DFT results

crystal & theory & calculated band gap [eV] \\
\hline
beta-Ge3N4 & HSE06@PBE & 3.42 \\